Computed values

hexagonal Hg2NaO2I in P6222, #180 was studied in r2SCAN meta-GGA, where its bandgap temperature coefficient dE_g/dT at 300 K equals -0.71 meV/K, its zero-point renormalisation (ZPR) of Eg equals -166 meV, its vibrational correction to the energy gap at 300 K including zero-point motion equals -326 meV, its change in band gap from 0 to 300 K equals -160 meV and its mean optical dielectric constant equals 4.90.
Within r2SCAN meta-GGA, orthorhombic barium strontium zinc phosphide (BaSrZnP2) in Cmc21, #36 is found to have a slope of Eg(T) at 300 K from lattice expansion alone of 0.02 meV/K, a thermal-expansion term of the zero-point band-gap renormalisation of 4 meV and a band gap shift at 300 K due to zero-point and thermal lattice expansion of 8 meV.
Within r2SCAN meta-GGA, monoclinic indium gallium nitride (InGa3N4) in Cm, #8 is found to have a bandgap temperature coefficient dE_g/dT at 300 K of -0.34 meV/K, a zero-point renormalisation (ZPR) of Eg of -193 meV, a vibrational correction to the energy gap at 300 K including zero-point motion of -250 meV, a change in band gap from 0 to 300 K of -57 meV and a mean optical dielectric constant of 6.00.
Within r2SCAN meta-GGA, trigonal calcium zinc arsenide (CaZn2As2) in P-3m1, #164 is found to have a bandgap temperature coefficient dE_g/dT at 300 K of -0.19 meV/K, a zero-point renormalisation (ZPR) of Eg of -47 meV, a vibrational correction to the energy gap at 300 K including zero-point motion of -84 meV, a change in band gap from 0 to 300 K of -37 meV and a mean optical dielectric constant of 10.80.
Within r2SCAN meta-GGA, Mg2OS in Pmmn is found to have a bandgap temperature coefficient dE_g/dT at 300 K of -0.65 meV/K, a zero-point renormalisation (ZPR) of Eg of -310 meV, a vibrational correction to the energy gap at 300 K including zero-point motion of -329 meV, a change in band gap from 0 to 300 K of -19 meV and a mean optical dielectric constant of 4.10.
Within r2SCAN meta-GGA, zincblende GaSb is found to have a slope of Eg(T) at 300 K from lattice expansion alone of -0.14 meV/K, a thermal-expansion term of the zero-point band-gap renormalisation of -27 meV and a band gap shift at 300 K due to zero-point and thermal lattice expansion of -51 meV.
Within r2SCAN meta-GGA, tetragonal cadmium arsenide (CdAs2) in I4122, #98 is found to have an electron-phonon contribution to the band gap temperature coefficient at 300 K (fixed lattice) of -0.35 meV/K, an electron-phonon zero-point renormalization of the band gap (fixed lattice) of -28 meV and a vibrational correction to the static bandgap at 300 K without lattice expansion of -118 meV.
Within r2SCAN meta-GGA, MgCdTe2 in R3m is found to have a slope of Eg(T) at 300 K from lattice expansion alone of -0.07 meV/K, a thermal-expansion term of the zero-point band-gap renormalisation of -15 meV and a band gap shift at 300 K due to zero-point and thermal lattice expansion of -26 meV.
Within r2SCAN meta-GGA, monoclinic zinc vanadium oxide (Zn3V2O8) in C2/c, #15 is found to have an electron-phonon contribution to the band gap temperature coefficient at 300 K (fixed lattice) of -0.78 meV/K, an electron-phonon zero-point renormalization of the band gap (fixed lattice) of -513 meV and a vibrational correction to the static bandgap at 300 K without lattice expansion of -651 meV.
monoclinic iridium antimonide (IrSb2) in P21/c, #14 was studied in r2SCAN meta-GGA, where its electron-phonon contribution to the band gap temperature coefficient at 300 K (fixed lattice) equals -0.50 meV/K, its electron-phonon zero-point renormalization of the band gap (fixed lattice) equals -61 meV and its vibrational correction to the static bandgap at 300 K without lattice expansion equals -173 meV.
orthorhombic CdAg2GeS4 in Pna21, #33 was studied in r2SCAN meta-GGA, where its slope of Eg(T) at 300 K from lattice expansion alone equals -0.05 meV/K, its thermal-expansion term of the zero-point band-gap renormalisation equals -14 meV and its band gap shift at 300 K due to zero-point and thermal lattice expansion equals -21 meV.
Within r2SCAN meta-GGA, orthorhombic mercury beryllium selenide (HgBeSe2) in Pna21, #33 is found to have a slope of Eg(T) at 300 K from lattice expansion alone of -0.06 meV/K, a thermal-expansion term of the zero-point band-gap renormalisation of -18 meV and a band gap shift at 300 K due to zero-point and thermal lattice expansion of -28 meV.